Simulation summary

crystal; case; method; Au–N_amine bond distance [Å]; bond length R(Au–OH₂) [Å]
aqueous [Au(C2H7NO)(H2O)]⁺; "linear, singlet, ligand bound by 1 amine N, protonated at alcohol O; ligand, in any protonation state: ethanolamine"; B3LYP-D4/C-PCM with no outer waters; 2.050; 2.098